[HSE06] ScTl2SbTe4 in P2/m, No. 10, substitutional mercury impurity at the thallium site (site 1 of 2), site fraction 1/8: computed max. energy gap near EF = 0.435 eV, computed energy gap between occupied and unoccupied states = 0.000 eV
[HSE06] FePt3Cu2(010) in Cmmm, No. 65, d_slab = 17.5 Å: total magnetic moment per atom = 0.8 Bohr magnetons per atom
[PBEsol] VB in Pnma, No. 62: incompressibility = 289 GPa
[optB88-vdW] Y3C(11-20) in R-3m, No. 166, d_slab = 8.9 Å: DOS near EF (about ±0.2 eV) = 1.131 states/eV per atom
[WC] Co2PtNi(100) in I4/mmm, No. 139, d_slab = 5.4 Å (remark: doubtful: it includes the strain energy of another functional's geometry): surface formation energy = 2.9 J m⁻²
[r2SCAN+D3(BJ)] MgCuAs in P3m1, (11-20) surface, 8.2 Å film: computed minimum direct energy gap = 0.377 eV
[PBEsol] K2Mg2Si2O7(10-10) in P-31m, No. 162, d_slab = 4.4 Å: surface formation energy = 0.9 J m⁻²
[LDA] InGa4Al in C2/m, No. 12 (remark: doubtful: it includes the strain energy of another functional's geometry): formation enthalpy = 0.1 eV atom⁻¹
[HSE06] KNO2(001) in P21/c, No. 14, d_slab = 13.4 Å: IP = 6.2 eV
[r²SCAN] HfTi4Mo3Si8 in Pmm2, Ga substituting for Si (site 2 of 4), 1 in 16: DOS near EF (about ±0.4 eV) = 0.533 states/eV per atom
[HSE06] Sn8Ge2S9Se in P1, No. 1, neutral tin monovacancy (site 3 of 8), 40-atom supercell: computed energy gap between occupied and unoccupied states = 0.000 eV
[HSE06] YZr2Cu9 in R-3m, No. 166 (remark: doubtful: the average over energy may be far from the value at the Fermi level itself, and can even change the other way): DOS near EF (about ±0.4 eV) = 0.500 states/eV per atom